Calculated properties

DFT-LDA gives the (101) surface of Ti4VGe3 (space group I4/mcm) (11.1 Å film) (remark: doubtful: it includes the strain energy of another functional's geometry) a specific surface energy of 2.2 J/m². BLYP predicts that the CuIr4RuW2(11-20) surface (space group P3m1, No. 156) (t_film = 4.1 Å) (remark: doubtful: it includes the strain energy of another functional's geometry) has a specific surface energy of 2.4 J/m². DFT (r2SCAN) gives the RuMoNb3(010) surface (space group Cmcm, No. 63) (t_film = 16.1 Å) a specific surface energy of 3.0 J/m². BEEF-vdW gives the (11-20) surface of BaIr (space group P63/mmc) (10.5 Å film) (remark: doubtful: it includes the strain energy of another functional's geometry) a specific surface energy of 0.7 J/m². r2SCAN+rVV10 predicts that the GaCo3(100) surface (space group I4/mmm, No. 139) (t_film = 5.4 Å) has a specific surface energy of 2.2 J/m². hybrid DFT (HSE06) gives the B3N2P(100) surface (space group I-4m2, No. 119) (t_film = 8.3 Å) (remark: doubtful: it includes the strain energy of another functional's geometry) a specific surface energy of 1.1 J/m². WC gives the ordered GaP0.2As0.6Sb0.2(11-20) surface (space group R3m, No. 160) (t_film = 8.1 Å) (remark: doubtful: it includes the strain energy of another functional's geometry) a specific surface energy of 0.6 J/m². DFT (PBEsol) gives the ZnNa2PH(100) surface (space group P21/m, No. 11) (t_film = 12.0 Å) a specific surface energy of 0.3 J/m².